Formula  System  Theory  Remark  Result
near-interface interstitial O atom in the Al2O3-on-GaN(0001) stack  interface 2: N-polar GaN (000-1) vs. amorphous Al2O3, site 5.1 Å inside the Al2O3, bonded to 2 Al + 1 O when charged 0, to 3 Al when charged -2  r2SCAN  one site in one model; the same calculation in HSE06 missed its lab check  transition level above valence band of GaN (0/-2) 0.55 eV
nitrogen vacancy (V_N) in the vicinity of the SiO2/GaN(1-100) interface  1.7 Å into the GaN from interface 1, site bonded to 4 Ga  HSE06  one site in one model; the defect moves or rebonds away from this site; its rebonding leaves an atom further out short of a bond; this method missed its lab check  transition level above valence band of GaN (+2/+1) 0.20 eV; transition level below conduction band of GaN (+2/+1) 3.01 eV; transition level above valence band of amorphous SiO2 (+2/+1) 1.09 eV; transition level below conduction band of amorphous SiO2 (+2/+1) 6.38 eV
O on N's site with added H near the interface of Si3N4 on the polar faces of GaN  depth 1.4 Å in the GaN, Ga-polar (0001) face against Si3N4, interface 1  r2SCAN  one site in one model; one charge is only metastable; includes a wider rearrangement of the stack; its depth differs with its charge; the same calculation in HSE06 missed its lab check  transition level above valence band of GaN (+2/+1) 3.99 eV